Simulation summary

Zr4Ti2Ni9 (Cm) was studied in BEEF-vdW, where its calculated band gap equals 0.00 eV. A (001) film of Ni2AuCu8 (about 11 Å thick (on the ordered crystal's own axes), with Li for the outermost Cu) was studied in HSE03, where its calculated band gap equals 0.00 eV.